Within transition-state theory on HSE06-D3(BJ)//r2SCAN+rVV10, the reaction O-[C4H12NSi]* + Ru(dmpd)2 → O-Ru(dmpd)* + [C4H12NSi]dmpd (Ru(dmpd)2 = bis(2,4-dimethylpentadienyl)ruthenium) at a full inhibitor layer of bis(dimethylamino)dimethylsilane (bound by SiMe2(NMe2)2 + H* → SiC4H12N* + C2H7N; 2.1 per nm²), less one molecule per cell, on a-SiO2 with an OH site density of 4.1 sites/nm² (1.45 nm² surface unit cell, gas-phase pressure of 10 Pa) (remark: not checked against measurements; from a constrained structure, not a true saddle; one patch of a glass that a learned potential made; the final products' energy is unknown; the reference layer relaxed to a lower form; the slab has a lower form; with estimated vibrations) is found to have a log10 of the net rate per site in s⁻¹, ignoring competing reactions (150 °C) of -49.9, a log10 of the net rate per site in s⁻¹, ignoring competing reactions (250 °C) of -40.7 and a log10 of the net rate per site in s⁻¹, ignoring competing reactions (350 °C) of -34.3.